Computed values

Compound	System	Theory	Remark	Result
AlMe3 adsorbed on bare Si(100), with buckled dimers (p(2×2))	coverage 0.85 per nm², reacted: split into AlC2H6 (on Si) and CH3 (on Si), 1 Al-C bond opened	ωB97M-V//r²SCAN+rVV10	the same calculation in r2SCAN+rVV10 missed its lab check	reactive adsorption energy (against half a free Al2Me6 molecule) -2.30 eV
AlMe3 adsorbed on bare Si0.5Ge0.5(100), with buckled dimers (p(2×2))	coverage 0.82 per nm², reacted: split into AlC2H6 (on Ge and Si) and CH3 (on Si), 1 Al-C bond opened	RPBE-D3//r²SCAN+rVV10	the same calculation in r2SCAN+rVV10 missed its lab check; one random arrangement of the alloy	reactive adsorption energy (against half a free Al2Me6 molecule) -1.36 eV
AlCl3(ads) on clean Ta(110)	coverage 0.81 per nm², reacted: split into Al (on Ta) and 3 × Cl (on Ta), 3 Al-Cl bonds opened	r²SCAN+rVV10	this method missed its lab check	reactive adsorption energy (against half a free Al2Cl6 molecule) -4.38 eV
AlMe3 adsorbed on bare β-Si3N4(10-10)	coverage 0.76 per nm², reacted: split into AlCH3 (on N) and 2 × CH3 (on Si), 2 Al-C bonds opened	rev-vdW-DF2//r²SCAN+rVV10	not checked against measurements	reactive adsorption energy (against half a free Al2Me6 molecule) -7.41 eV